Simulation summary

At the r2SCAN+rVV10 level, wurtzite Al0.67Sc0.33N containing 8.33 at.% boron relative to total cations ((0001) film, biaxial strain ε = +2%, one Al28Sc16B4N48 quasirandom cell, no domain walls) (remark: not checked against measurements) shows an elastic modulus C11 of 287 GPa, an elastic modulus C12 of 138 GPa, an elastic modulus C13 of 123 GPa, an elastic modulus C33 of 164 GPa and an elastic modulus C44 of 113 GPa.
At the LDA level, wurtzite ZnO containing 33.3 at.% magnesium relative to total cations ((0001) film, biaxial strain ε = 0%, one Zn32Mg16O48 quasirandom cell, no domain walls) (remark: not checked against measurements) shows an elastic modulus C11 of 214 GPa, an elastic modulus C12 of 128 GPa, an elastic modulus C13 of 115 GPa, an elastic modulus C33 of 206 GPa and an elastic modulus C44 of 42 GPa.